Calculated properties

Calculations on tetragonal ordered MgSe0.5S0.5 in I-42d with DFT-r2SCAN yield an atomic volume of 24 Å³/atom. Calculations on trigonal NaSrCaNF2 in P3m1 with DFT-r2SCAN yield an atomic volume of 16 Å³/atom. With r²SCAN+U, we obtain for Mo3O4 in I41/amd a calculated density of 6.54 g/cm^3 and an E_compound − E_competing phases of 211 meV per atom. With DFT-r2SCAN, we obtain for trigonal Hf12Ga4Sn5B12 in P321 a calculated density of 10.54 g/cm^3, an E_compound − E_competing phases of 52 meV per atom, an atomization energy per atom of 6.14 eV/atom and a density of states at the Fermi energy of 0.26 per eV per atom. With a learned potential, harmonic, on a structure that the potential relaxed and DFT didn't, we obtain for orthorhombic La7In3O2 in Cmmm a lowest Γ-point optical phonon frequency from a machine-learned potential (negative if imaginary) of 38 1/cm, an ω_max(Γ) (MLIP, no LO-TO splitting) of 367 1/cm, a lowest phonon frequency at cell-doubling wavevectors from a machine-learning potential (negative if imaginary) of 9 1/cm, a largest imaginary phonon frequency from a machine-learning potential (given as negative, 0 if none) of 0 1/cm, a highest phonon frequency from a machine-learned interatomic potential of 382 1/cm and a mean phonon frequency ⟨ω⟩ (MLIP) of 133 1/cm. With DFT-r2SCAN, we obtain for monoclinic NaSc7Ta4WC9F6 in Cm a calculated density of 6.80 g/cm^3, an E_compound − E_competing phases of 4 meV per atom, an atomization energy per atom of 6.88 eV/atom and a density of states at the Fermi energy of 0.06 per eV per atom. With DFT-r2SCAN, we obtain for a (111)-oriented cubic Ni17B8 surface in Fm-3m (NM calculation) a work function φ of 4.5 eV. Calculations on RbTe3 in Cmcm (scheme: MBD-FI, parts: layers) with HSE06+TS (on r²SCAN+rVV10's structures) (remark: unreliable with an alkali metal) yield an exfoliation energy per unit area (HSE06+TS-vdW) of 23.2 meV/Å².